Crystal  Case  Theory  Remark  Result
the gas-phase dissociative ionization e⁻ + SnCl2(OH2) → SnCl(OH2) + Cl⁺ + 2 e⁻  -  B2GP-PLYP-D3(BJ)//ωB97X-D3(BJ)  not checked against measurements  thermochemical reaction threshold ΔE(0 K) 17.03 eV
AlMe2Cl adsorbed on Ge(111) with one Cl on each top Ge atom  adsorbed as the whole molecule, 0.80 per square nanometre  HSE06-D3//r²SCAN+rVV10  not checked against measurements; counts from the monomer, though the vapour can be largely dimers  adsorption energy, negative when adsorption is favourable -0.42 eV
Al-Sb bond breaking by HCl(aq) in AlSb modeled as an Al(OH)2(H2O)-SbH2 cluster  via initial addition of the incoming ligand to the metal, 1 M etchant as a preformed complex, 3 added explicit waters  PBE0-D3(BJ)/SMD//B3LYP-D4  this method missed its lab check; the metal has fewer neighbors than in many solids, so may react far more easily than its film; the metal may hold too few waters; ωB97M-V's barriers on metals are below measured ones  maximum Gibbs energy rise from the reactants or any minimum to a later transition state at 25 °C 38.9 kJ mol⁻¹; log10 of the Eyring rate constant per bond (s⁻¹) at 25 °C and 1 M preassociated etchant 6.0
gas-phase dissociative electron attachment e⁻ + GaCpMe2 → GaCpMe⁻ (rearranged) + CH3  -  ωB97M-V//ωB97X-D3(BJ)  not checked against measurements  thermochemical reaction threshold ΔE(0 K) 1.44 eV